{"formula": "diffusion of Ru along the fcc Ir Σ5 (310)[001] symmetric tilt GB", "xc": "RPBE", "remark": "the same calculation in r2SCAN missed its lab check; not relaxed in its magnetic state", "segregation energy from its most stable site in bulk Ir (negative if bound) [eV]": -0.06}
{"formula": "the gas-phase ligand exchange Hf(N(CH3)2)4 + AlI3 → Hf(N(CH3)2)3I + Al(N(CH3)2)I2", "xc": "collision theory for hard spheres 5 Å across", "remark": "not checked against measurements; no saddle was found, and the real rate may be far lower; the pair may be trapped as a complex", "log10 of an upper bound on the rate constant in cm³ molecule⁻¹ s⁻¹ (100 °C, high-pressure limit)": -9.8, "log10 of an upper bound on the rate constant in cm³ molecule⁻¹ s⁻¹ (200 °C, high-pressure limit)": -9.7, "log10 of an upper bound on the rate constant in cm³ molecule⁻¹ s⁻¹ (300 °C, high-pressure limit)": -9.7, "log10 of an upper bound on the rate constant in cm³ molecule⁻¹ s⁻¹ (400 °C, high-pressure limit)": -9.7}
{"formula": "zinc-blende GaP", "case": "Ti-for-Ga substitution (TiGa), charge 0, spin 1/2, about D2 symmetry, nucleus: P with 4 Ga at 2.36 Å, 5.95 Å from the atom with the most spin, mean of 4 alike", "xc": "r2SCAN on HSE06 geometries", "remark": "the isotropic part lacks core polarization", "isotropic ³¹P hyperfine coupling a [MHz]": 4.23, "axial ³¹P hyperfine coupling b (A∥ = a + 2b) [MHz]": 0.38}
{"formula": "Cu_3 cluster on bare TiSi2(001) with the C54 (Strukturbericht) structure", "case": "most stable structure found, including reactions with the surface", "xc": "r2SCAN+rVV10", "remark": "may include a change of the surface itself; it reacts with the surface, and a lower structure may well be missing; the thin slab distorts; the surface is metastable, as it has a lower form", "net Bader charge on the cluster [e]": -1.42, "adhesion energy against the free cluster frozen in this shape (positive if bound) [eV]": 10.82}
{"formula": "interstitial H near the interface of amorphous SiO2 on monolayer MoS2", "case": "0.4 Å into the monolayer MoS2 from interface 2, bonded to 1 O at charge +1, bonded to 1 S at charge -1", "xc": "HSE06+D3(BJ)", "remark": "one site in one model; a metastable level; this method missed its lab check; includes rebonding", "vertical level above valence band of monolayer MoS2 (charge 0 to -1) [eV]": 2.16, "relaxation energy after the vertical transition (charge 0 to -1) [eV]": 0.36, "vertical level above valence band of monolayer MoS2 (charge -1 to 0) [eV]": 1.55, "relaxation energy after the vertical transition (charge -1 to 0) [eV]": 0.26, "mass-weighted displacement ΔQ between the charge states (0/-1) [amu^½ Å]": 6.6}
{"formula": "an O vacancy with added N near the interface of SiO2 on Si(001) (model 3)", "case": "5.6 Å into the amorphous SiO2 from interface 1", "xc": "HSE06", "remark": "one site in one model", "net spin moment (charge state -1) [μB]": 0.00, "length of the N atom's shortest bond, to Si (charge state -1) [Å]": 1.613, "intrinsic atomic orbital (IAO) charge of the N atom (charge state -1) [e]": -1.24}
{"formula": "the reaction Ru(EtCp)(dmpd)* → Ru(dmpd)* + (EtCp)* on Ru(10-15) precovered with 11.8 H per nm²", "case": "1.69 nm² cell, dmpd: 2,4-dimethylpentadienyl", "xc": "optB88-vdW//rev-vdW-DF2", "remark": "the same calculation in rev-vdW-DF2 missed its lab check on clean surfaces' barriers; the barrier may be far too high, as the path may not begin at the reactant's lowest pose; DFT didn't follow the whole path; the clean surface's value is doubtful", "energy of the transition state less that on the clean surface, both relative to the gas [eV]": 3.07}
{"formula": "clean (110) surface of tungsten", "case": "F atom (in F4W; bonded to W, and to W of the surface; F-W 1.99 Å, F-surface W 2.12 Å) of the adsorbed product of the step WF5* → WF4* + F* (earlier: WF6 dissociates at its bond to F), surface coverage 0.88 nm⁻²", "xc": "PBEsol ΔSCF on r2SCAN+rVV10 geometries", "remark": "its lab check passed, but had no case like this; the product may have lower forms", "core-level F 1s binding energy (from the Fermi level, calibrated to one measured line) [eV]": 685.27}